{"compound": "chalcopyrite copper indium diselenide", "space_group": "I-42d, No. 122", "method": "r2SCAN meta-GGA", "ΔH_f [eV per atom]": -0.6, "lab value": "formation enthalpy -200 kJ/mol"}
{"compound": "Pb3Zn2S5", "space_group": "I-4m2", "method": "DFT-LDA", "ΔH_f [eV per atom]": -0.5}
{"compound": "In6N2P3Sb", "space_group": "Pm, No. 6", "method": "OFR2", "remark": "doubtful: it includes the strain energy of another functional's geometry", "ΔH_f [eV per atom]": -0.1}
{"compound": "LiAu2F4", "space_group": "Fd-3m, No. 227", "method": "SevenNet-l3i5 (machine-learned potential)", "ΔH_f [eV per atom]": -1.2}
{"compound": "Cs2ZnSi", "space_group": "Cmcm", "method": "r2SCAN meta-GGA", "ΔH_f [eV per atom]": -0.1}
{"compound": "CaScCu2Ge2", "space_group": "P-3m1, No. 164", "method": "r2SCAN meta-GGA", "ΔH_f [eV per atom]": -0.6}
{"compound": "K2ZrPoO6", "space_group": "Fm-3m, No. 225", "method": "r2SCAN meta-GGA", "ΔH_f [eV per atom]": -2.1}
{"compound": "Sr2MnNbO6", "space_group": "I4/m, No. 87", "method": "SOGGA", "remark": "doubtful: it relaxed to a cell whose proportions differ from the given one's by over 8%", "ΔH_f [eV per atom]": -2.7}
{"compound": "SnZnTe2", "space_group": "P6_3mc, No. 186", "method": "rev-vdW-DF2", "ΔH_f [eV per atom]": -0.2}
{"compound": "GaAl3P2As2", "space_group": "C2, No. 5", "method": "HSE06 hybrid DFT", "ΔH_f [eV per atom]": -0.6}
{"compound": "Nd2MnIr4As3", "space_group": "P-4m2, No. 115", "method": "MACE-MPA-0 (machine-learned potential)", "ΔH_f [eV per atom]": -0.7}
{"compound": "NaTaF6 (sodium hexafluorotantalate)", "space_group": "R-3m, No. 166", "method": "RPA@r²SCAN", "ΔH_f [eV per atom]": -3.1}
{"compound": "CoPt3", "space_group": "Pmmn, No. 59", "method": "DFT (PBEsol)", "ΔH_f [eV per atom]": 0.0}
{"compound": "Ta4VMn5", "space_group": "P4/mmm, No. 123", "method": "HSE06 hybrid DFT", "remark": "doubtful: it includes the strain energy of another functional's geometry", "ΔH_f [eV per atom]": 0.4}
{"compound": "CuAgAl2S2Te2", "space_group": "P1", "system": "P1 order with 58% unlike pairs", "method": "MACE-MPA-0 (machine-learned potential)", "ΔH_f [eV per atom]": -0.5}
{"compound": "Mo3Se2S2", "space_group": "C2/m, No. 12", "method": "vdW-DF", "remark": "doubtful: it includes the strain energy of another functional's geometry", "ΔH_f [eV per atom]": -0.5}